Na₂Li₃SbO₅ in Cm; HSE06; mixing enthalpy with respect to C2/m Li₅SbO₅ and C2/m Na₅SbO₅: 60.99 meV atom⁻¹